DFT results

| formula | case | theory | remark | dopant solution energy (bixbyite Gd2O3 consumed, monoclinic HfO2 formed) [eV per Gd] | change in vacuum-level offset upon doping (face nearer the dopants minus far face) [eV] |
|---|---|---|---|---|---|
| free-standing HfO2 slab (parent phase: antipolar orthorhombic Pbca, orientation: (001), cation layers: 6) | bare slab with 2 Gd replacing surface-layer Hf and 1 oxygen vacancy per 52 Å² in-plane cell, indices in the 10.0 × 5.2 × 5.0 Å basis | LDA on r2SCAN+rVV10 geometries | not checked against measurements | -0.432 | -1.66 |